PET-OMat-S (machine-learned potential) run on rhombohedral SiGe7N16 in #148 finished: formation energy = 0.12 eV/atom
r2SCAN run on weberite-type GaNiNa2F7, Zn(Na) defect (site 1 of 2), 1 out of 8 (remark: not the ground state; doubtful: the moment doesn't fit the electron count, so bands are partly filled on this k-mesh) finished: net spin moment of the cell = 7.222 μB, largest spin moment on one atom = 1.690 μB
r2SCAN run on trigonal Zn8Ti3Hf in #156 finished: lattice constant a = 5.061 Å, lattice constant c = 8.175 Å
r2SCAN+rVV10 run on CdZn7S6Se2 in P3m1, neutral Zn-on-S antisite (site 1 of 6), 48-atom cell finished: computed widest gap near the Fermi level = 1.246 eV, computed gap between filled and empty levels = 0.000 eV
r2SCAN run on Mg2Zn3S5 in I-4m2, (100) surface, 3.9 Å film finished: ionization potential = 6.60 eV
SOGGA run on tetragonal Ir3Sc2Y in #123, (1 1 0) face, thickness t = 9.2 Å (remark: doubtful) finished: density of states within about 0.2 eV of the Fermi level = 0.668 states/eV per atom
r2SCAN run on hexagonal Cr2W2CN3 in #187, C(i)⁰ defect, 32 atoms per supercell finished: density of states within about 0.4 eV of the Fermi level = 0.567 states/eV per atom
HSE06 run on monoclinic Sn2Ge2STe3 in #8 finished: refractive index at 193 nm = 1.077, extinction coefficient at 193 nm = 2.185
HSE06 run on monoclinic Ni2Co in #15, (0 1 0) face, thickness t = 11.0 Å finished: work function = 4.03 eV
PBEsol run on cubic AlFe2Ge in #225 finished: density of states within about 0.4 eV of the Fermi level = 0.873 states/eV per atom, largest spin moment on one atom = 0.000 μB, spin polarisation near the Fermi level = -1.50 %
PBEsol+DMFT run on triclinic GaMnCuS3 in #1, Cu(Ga)⁰ defect, 36 atoms per supercell finished: largest lasting moment of a d shell in the paramagnet = 4.676 μB, largest instantaneous moment of a d shell = 4.713 μB
PET-OMAD-S+D3(BJ) (machine-learned potential) run on monoclinic GaS in #12 finished: formation energy = -0.71 eV/atom [experiment: GaS (P63/mmc): formation enthalpy = -209.3 kJ/mol (298 K)]